- gas-phase dissociative electron attachment e⁻ + InHMe → InH⁻ + CH3: r2SCAN-D4//ωB97X-D3(BJ) (remark: not checked against measurements) Eth (thermochemical, 0 K) 0.66 eV
- polar Pca2₁ ZrO2 containing Tm on 12.5% of cation sites together with compensating O-site vacancies on 3.12% of O sites, stress-free, Zr28Tm4O62 SQS supercell, one configuration: r2SCAN+rVV10 (remark: not checked against measurements) unit-cell dimension a 5.253 angstrom, cell length b 5.106 angstrom, c 5.129 angstrom
- non-crystalline In–Ga–Zn oxide with [In]:[Ga]:[Zn] = 4:2:3, In atom (bonded to 6 O; 3.59 Å from the defect) at interstitial H (charge -1; as H on metal; nearest metals In at 1.8 Å, In at 2.0 Å, Ga at 2.1 Å, In at 2.6 Å and In at 3.5 Å): HSE06 on r2SCAN geometries (remark: such values missed their lab check, which had only other elements; a learned potential made the glass; usually not the lowest form at this charge) ¹¹⁵In quadrupolar coupling constant C_Q 188 MHz
- adsorbate-free Ir(111), O atom (bonded to C, and to 2 Ir of the surface) of intact adsorbed HCHO, coverage = 0.98/nm2: r2SCAN+rVV10 (remark: at best metastable, as a reacted form is lower) bond length d(O-C) 1.42 angstrom, d_min(O_ads–Ir_surf) 2.15 angstrom, longest O–Ir bond length to the surface 2.16 angstrom, z − z(top heavy atom of the adsorbate-free surface) 1.7 angstrom
- gas-phase reaction GeF4 + H2S → GeF3(SH) + HF: r2SCAN-D4//PBE0-D3(BJ) (remark: not checked against measurements) enthalpy of reaction at 298 K 3.4 kJ mol⁻¹
- Al (Fm-3m), Ru-F pair (Ru on Al's site and F off-centre on a vacant Al site), 108-site supercell, 3.37 Å apart, on lattice sites 3.99 Å apart, sharing 2 host neighbours, F beside 3 Al: RPBE on rescaled r2SCAN geometries (remark: the same calculation in r2SCAN missed its lab check on indium's pairs in Cu and Ag; takes r2SCAN's k-mesh correction, which is too large for this functional; may include binding to the vacancy beside F; may not be converged with the k-mesh) E_bind (> 0 attractive, < 0 repulsive) 0.186 eV
- the gas-phase silylation TiCl4 + Si2H6 → Ti(SiH3)Cl3 + SiH3Cl: PW6B95-D3(BJ)//ωB97X-D3(BJ) (remark: not checked against measurements) Δ‡H at 298 K (singlet PES, referenced to separated reactants) 151.5 kJ mol⁻¹
- V_O near the interfaces of SiO2 on the two polar faces of 4H-SiC, 2.5 Å into amorphous SiO2 from interface 2 (C face, (000-1), of 4H-SiC), site bonded to 2 Si: HISS (remark: one site in one model; one charge is only metastable; the same calculation in HSE06 missed its lab check) defect level (0/-1) above EV of 4H-SiC 4.09 eV, defect level (-1/-2) above EV of 4H-SiC 4.65 eV
- reaction RhCl(CO)2(g) + 4/3 Al(CH3)3(g) → RhAl(s) + 1/3 AlCl3(g) + 2 CO(g) + 4 CH3(g): CCSD(T) with measured sublimation enthalpies and rev-vdW-DF2's formation energy of the solid heat of reaction at 298 K (ΔH) 3.14 eV
- amorphous form of Ga2O3, O atom (bonded to 3 Ga; 3.77 Å from the defect) at an O vacancy holding one H (charge +1; as H on metal; the missing O was bonded to 3 Ga; nearest metals Ga at 1.8 Å, Ga at 2.0 Å, Ga at 2.9 Å, Ga at 3.0 Å and Ga at 3.4 Å): r²SCAN (remark: such values missed their lab check; a learned potential made the glass) C_Q (e²qQ/h) of ¹⁷O 5.18 MHz, asymmetry parameter of the nuclear quadrupole interaction 0.75
- Rh2Si (Pnma, #62), Si self-interstitial: PBEsol (remark: the same calculation in r2SCAN missed its lab check on diffusion in compounds) Em (∥ a) 0.65 eV, Ea for diffusion ∥ a, including the formation energy, stoichiometric material at 300 °C 4.68 eV, migration energy along a, referenced to the lowest-energy metastable state on the migration path 0.50 eV, activation energy for migration along [010] 0.33 eV, Qb (formation plus migration), stoichiometric composition at 300 °C 4.36 eV, migration energy along the c axis 1.00 eV
- gaseous ZnClBr, name: bromochlorozinc: ωB97M-V//ωB97X-D3(BJ) IE_v 11.04 eV